Relaxed structures from a DFT study of the reaction SiH4 → SiH3* + H* (dissociative adsorption) on bare Ni(111)

They can include metastable forms and reference structures, such as a clean host or a free molecule. Learned potentials proposed many of the starting structures, and made any amorphous part.

A slab (H4Ni64Si, net moment 48.7 μB), relaxed in r2SCAN+rVV10 with the first 32 atoms held:
69
Lattice="9.8011 0 0 -4.9006 8.488 0 0 0 25" pbc="T T F"
Ni 0 1.415 6
Ni 2.45 1.415 6
Ni 4.901 1.415 6
Ni 7.351 1.415 6
Ni -1.225 3.537 6
Ni 1.225 3.537 6
Ni 3.675 3.537 6
Ni 6.126 3.537 6
Ni -2.45 5.659 6
Ni 0 5.659 6
Ni 2.45 5.659 6
Ni 4.901 5.659 6
Ni -3.675 7.781 6
Ni -1.225 7.781 6
Ni 1.225 7.781 6
Ni 3.675 7.781 6
Ni 1.225 0.707 8.001
Ni 3.675 0.707 8.001
Ni 6.126 0.707 8.001
Ni 8.576 0.707 8.001
Ni 0 2.829 8.001
Ni 2.45 2.829 8.001
Ni 4.901 2.829 8.001
Ni 7.351 2.829 8.001
Ni -1.225 4.951 8.001
Ni 1.225 4.951 8.001
Ni 3.675 4.951 8.001
Ni 6.126 4.951 8.001
Ni -2.45 7.073 8.001
Ni 0 7.073 8.001
Ni 2.45 7.073 8.001
Ni 4.901 7.073 8.001
Ni 0.013 0.002 9.989
Ni 2.454 0.002 9.984
Ni 4.9 0.012 10.008
Ni 7.356 0.001 9.99
Ni -1.212 2.114 9.992
Ni 1.234 2.116 9.983
Ni 3.675 2.116 10.03
Ni 6.121 2.117 9.997
Ni 0.013 4.236 9.988
Ni 2.464 4.229 10.005
Ni 4.899 4.235 9.996
Ni 7.349 4.237 9.99
Ni -3.672 6.372 9.993
Ni -1.221 6.374 9.989
Ni 1.232 6.364 9.986
Ni 3.684 6.36 9.99
Ni -0.017 1.412 11.989
Ni 2.415 1.385 12.035
Ni 7.385 1.407 11.968
Ni -1.211 3.541 11.967
Ni 1.21 3.552 11.967
Ni 6.175 3.557 11.955
Ni -2.433 5.656 11.97
Ni 0.007 5.654 11.973
Ni 2.445 5.68 11.973
Ni 4.918 5.68 11.972
Ni -1.212 7.746 11.969
Ni -3.678 7.752 11.992
Ni 1.249 7.752 11.973
Ni 3.674 7.771 11.973
Ni 4.978 1.372 12.06
Ni 3.686 3.613 12.058
H 1.227 0.699 12.937
H 5.238 1.485 13.611
H 3.914 3.793 13.604
Si 3.653 2.106 13.678
H 3.451 1.996 15.142

A slab (H4Ni64Si, net moment 48.7 μB), relaxed in r2SCAN+rVV10 with the first 32 atoms held:
69
Lattice="9.8011 0 0 -4.9006 8.488 0 0 0 25" pbc="T T F"
Ni 0 1.415 6
Ni 2.45 1.415 6
Ni 4.901 1.415 6
Ni 7.351 1.415 6
Ni -1.225 3.537 6
Ni 1.225 3.537 6
Ni 3.675 3.537 6
Ni 6.126 3.537 6
Ni -2.45 5.659 6
Ni 0 5.659 6
Ni 2.45 5.659 6
Ni 4.901 5.659 6
Ni -3.675 7.781 6
Ni -1.225 7.781 6
Ni 1.225 7.781 6
Ni 3.675 7.781 6
Ni 1.225 0.707 8.001
Ni 3.675 0.707 8.001
Ni 6.126 0.707 8.001
Ni 8.576 0.707 8.001
Ni 0 2.829 8.001
Ni 2.45 2.829 8.001
Ni 4.901 2.829 8.001
Ni 7.351 2.829 8.001
Ni -1.225 4.951 8.001
Ni 1.225 4.951 8.001
Ni 3.675 4.951 8.001
Ni 6.126 4.951 8.001
Ni -2.45 7.073 8.001
Ni 0 7.073 8.001
Ni 2.45 7.073 8.001
Ni 4.901 7.073 8.001
Ni 0.013 0.002 10.008
Ni 2.443 0.003 10.014
Ni 4.896 0.004 9.99
Ni -1.21 2.113 9.997
Ni 1.229 2.105 10.014
Ni 3.677 2.118 9.977
Ni 6.126 2.115 9.984
Ni -2.447 4.241 9.987
Ni 0.013 4.232 9.997
Ni 2.456 4.23 9.99
Ni 4.898 4.241 9.985
Ni -3.671 6.374 9.998
Ni -1.224 6.375 9.998
Ni 1.23 6.363 9.987
Ni 3.685 6.368 9.991
Ni 2.462 8.486 9.99
Ni 2.51 1.439 12.04
Ni 4.928 1.414 11.986
Ni 7.333 1.412 11.964
Ni 3.695 3.549 11.988
Ni 6.143 3.539 11.962
Ni -1.233 3.555 11.969
Ni 1.225 3.568 11.979
Ni -2.431 5.629 11.971
Ni 4.896 5.632 11.969
Ni 0.01 5.656 11.979
Ni 2.451 5.651 11.971
Ni -1.192 7.752 11.977
Ni 1.226 7.773 11.97
Ni 3.641 7.752 11.963
Ni -0.06 1.449 12.059
Ni -3.668 7.696 12.059
H 3.686 2.122 12.947
H -0.314 1.346 13.611
H -3.887 7.521 13.605
Si 1.268 0.72 13.679
H 1.458 0.829 15.145

A slab (H4Ni64Si, net moment 48.7 μB), relaxed in r2SCAN+rVV10 with the first 32 atoms held:
69
Lattice="9.8011 0 0 -4.9006 8.488 0 0 0 25" pbc="T T F"
Ni 0 1.415 6
Ni 2.45 1.415 6
Ni 4.901 1.415 6
Ni 7.351 1.415 6
Ni -1.225 3.537 6
Ni 1.225 3.537 6
Ni 3.675 3.537 6
Ni 6.126 3.537 6
Ni -2.45 5.659 6
Ni 0 5.659 6
Ni 2.45 5.659 6
Ni 4.901 5.659 6
Ni -3.675 7.781 6
Ni -1.225 7.781 6
Ni 1.225 7.781 6
Ni 3.675 7.781 6
Ni 1.225 0.707 8.001
Ni 3.675 0.707 8.001
Ni 6.126 0.707 8.001
Ni 8.576 0.707 8.001
Ni 0 2.829 8.001
Ni 2.45 2.829 8.001
Ni 4.901 2.829 8.001
Ni 7.351 2.829 8.001
Ni -1.225 4.951 8.001
Ni 1.225 4.951 8.001
Ni 3.675 4.951 8.001
Ni 6.126 4.951 8.001
Ni -2.45 7.073 8.001
Ni 0 7.073 8.001
Ni 2.45 7.073 8.001
Ni 4.901 7.073 8.001
Ni 0.014 0.002 10.007
Ni 2.441 0.008 10.022
Ni -1.206 2.113 10.001
Ni 1.224 2.113 10.01
Ni 3.673 2.121 9.981
Ni 6.13 2.116 9.986
Ni -2.441 4.24 9.985
Ni 0.021 4.228 10.002
Ni 2.452 4.23 9.986
Ni 4.897 4.239 9.985
Ni -3.67 6.369 9.992
Ni -1.223 6.369 9.997
Ni 1.231 6.359 9.987
Ni 3.686 6.365 9.99
Ni -0.005 8.486 9.991
Ni 2.464 8.484 9.992
Ni 2.502 1.435 12.044
Ni 4.928 1.405 11.966
Ni 7.33 1.411 11.971
Ni -1.231 3.547 11.968
Ni 6.139 3.527 11.962
Ni 1.238 3.566 12
Ni 3.712 3.552 11.977
Ni -2.426 5.621 11.968
Ni 4.904 5.631 11.964
Ni 0.009 5.66 11.976
Ni 2.452 5.664 11.971
Ni -3.666 7.684 12.048
Ni -1.191 7.767 11.984
Ni 1.224 7.772 11.976
Ni 3.64 7.752 11.962
Ni -0.067 1.435 12.065
H 2.541 2.826 12.933
H -0.248 1.373 13.636
H -3.937 7.463 13.578
Si 1.281 0.658 13.68
H 1.49 0.752 15.144

A slab (H4Ni64Si, net moment 48.8 μB), relaxed in r2SCAN+rVV10 with the first 32 atoms held:
69
Lattice="9.8011 0 0 -4.9006 8.488 0 0 0 25" pbc="T T F"
Ni 0 1.415 6
Ni 2.45 1.415 6
Ni 4.901 1.415 6
Ni 7.351 1.415 6
Ni -1.225 3.537 6
Ni 1.225 3.537 6
Ni 3.675 3.537 6
Ni 6.126 3.537 6
Ni -2.45 5.659 6
Ni 0 5.659 6
Ni 2.45 5.659 6
Ni 4.901 5.659 6
Ni -3.675 7.781 6
Ni -1.225 7.781 6
Ni 1.225 7.781 6
Ni 3.675 7.781 6
Ni 1.225 0.707 8.001
Ni 3.675 0.707 8.001
Ni 6.126 0.707 8.001
Ni 8.576 0.707 8.001
Ni 0 2.829 8.001
Ni 2.45 2.829 8.001
Ni 4.901 2.829 8.001
Ni 7.351 2.829 8.001
Ni -1.225 4.951 8.001
Ni 1.225 4.951 8.001
Ni 3.675 4.951 8.001
Ni 6.126 4.951 8.001
Ni -2.45 7.073 8.001
Ni 0 7.073 8.001
Ni 2.45 7.073 8.001
Ni 4.901 7.073 8.001
Ni 2.455 0.003 10.031
Ni -1.212 2.114 9.988
Ni 1.235 2.117 9.984
Ni 3.676 2.118 9.984
Ni 6.121 2.114 9.989
Ni -2.446 4.249 9.991
Ni 0.014 4.237 9.993
Ni 2.455 4.232 9.99
Ni 4.897 4.237 9.993
Ni -3.668 6.371 9.997
Ni -1.223 6.372 9.997
Ni 1.227 6.361 9.991
Ni 3.685 6.361 9.991
Ni -4.88 8.483 10.006
Ni -0.01 8.483 10.008
Ni 2.455 8.484 9.986
Ni -0.021 1.42 11.968
Ni 4.937 1.42 11.97
Ni 7.358 1.411 11.974
Ni 2.459 1.459 12.036
Ni -1.222 3.522 11.968
Ni 6.136 3.522 11.97
Ni 1.219 3.552 11.99
Ni 3.699 3.553 11.993
Ni -2.443 5.606 11.956
Ni 0.024 5.633 11.968
Ni 4.891 5.633 11.972
Ni 2.458 5.664 11.974
Ni 1.262 7.775 11.973
Ni 3.654 7.774 11.974
Ni -3.736 7.734 12.06
Ni -1.15 7.735 12.06
H 2.458 2.834 12.938
H -3.775 7.448 13.608
H -1.114 7.45 13.609
Si 2.457 0.026 13.678
H 2.455 0.258 15.142
